According to r2SCAN, CeLiKO3 (P21/m) has an energy above the convex hull of 38 meV/atom, an atomisation energy per atom of 5.20 eV/atom and a density of 4.01 g/cm³.
According to r2SCAN+U+rVV10, KTi2Br8 (P-1) has a d_NN(Ti–Br) of 2.32 Å and a d_NN(K–Br) of 3.27 Å.
According to r2SCAN+rVV10 shifted to the HSE06 gap, TaLiCl6 (P-31m) has an ordinary index n_o at 589 nm (E ⊥ c) of 2.00 and a RI at 589 nm (along c) of 2.05.
At the r2SCAN level, YCaBaSbO6 (F-43m) shows a d_NN(Sb–O) of 1.97 Å, a d_NN(Y–O) of 2.20 Å, a d_NN(Ba–O) of 2.95 Å and a d_NN(Ca–O) of 2.95 Å.
According to r2SCAN, ZnCuHf2 (Fm-3m) has a D(E_F) with spin-orbit interaction of 0.71 per eV per atom and a cohesive energy including spin-orbit coupling of 4.50 eV/atom.
At the r2SCAN level, InAg3 (Pmm2) shows an interband ε_2 at 3 eV of 6.3 and an interband ε_2 at 5 eV of 3.4.
At the r2SCAN level, InNa4SbO6 (C2) shows an energy above the convex hull of 0.0 meV/atom, an atomisation energy per atom of 4.06 eV/atom, a density of 4.86 g/cm³ and a SOC-corrected formation energy of -1.869 eV/atom.
At the r2SCAN level, ZrInBa2O6 (P4/mmm) shows an interband ε_2 at 0.5 eV of 8.5, an interband ε_2 at 0.75 eV of 4.3, an interband ε_2 at 1 eV of 2.6, an interband ε_2 at 1.25 eV of 2.2, an interband ε_2 at 1.5 eV of 1.0 and an interband ε_2 at 2 eV of 0.09.
According to r2SCAN, rhombohedral potassium iodate has a rigidity modulus of 14.8 GPa, a modulus of elasticity of 37.5 GPa, a ν of 0.26, a density of 3.98 g/cm³, a B of 25.1 GPa and a universal anisotropy index A^U of 0.99. When KIO3 (triclinic, P1) is measured, the density is 3.89 g/cm³.
According to r2SCAN, NdTiGe (P4/nmm) has a 4p orbital population per Ge atom (occupied states) of 3.2 and a barycentre of the filled part of the Ge 4p band referenced to the Fermi energy of -2.16 eV.
According to r2SCAN, Pd12CrSc3 (P4/mmm) has an atomic volume of 15.5 Å³ per atom.
At the r2SCAN level, GaNiSi (P4/nmm) shows a R(450 nm) of 54 %, a R(550 nm) of 35 %, a R(633 nm) of 38 % and a R(650 nm) of 42 %.